Simulation summary

Re2Se3S, 2D form by GLLB-SC -> calculated energy band gap 2.00 eV
magnesite (MgCO3) (space group R-3c) by PBEsol -> calculated energy band gap 5.00 eV
PtNi3GeSi3 (space group Pm), under uniaxial strain of +2% in the [100] direction by revTPSS -> calculated energy band gap 0.00 eV
MnS (space group P63/mmc), at 2.5 GPa by LDA -> calculated energy band gap 0.00 eV